We ran rVV10 on InAlCl6 [C2] ((001) biaxial strain, ε = +1%) and found that its lowest optical phonon at the zone centre (negative if imaginary) is 75.66 cm⁻¹.